Crystal  Case  Functional  Remark  Local s spin magnetization inside the PAW sphere [electrons]  p-orbital spin population in the atom's PAW sphere [electrons]  l = 2 spin population in the atom's PAW augmentation sphere [electrons]
InGaZnO₄ (amorphous, low density, 5.24 g/cm³)  In atom (neighbours O at 2.06, 2.08, 2.09, 2.17 and 2.28 Å; nearest metal Zn at 3.12 Å; 6.07 Å from the defect) at an O vacancy holding one H (charge 0; as H on metal; the missing O was bonded to 2 In and 1 Ga; nearest metals Ga at 1.9 Å, In at 2.3 Å, In at 2.4 Å, In at 2.9 Å and Ga at 3.2 Å)  r²SCAN  a learned potential made the glass; this form is never the stable one in HSE06  0.004  0.001  0.000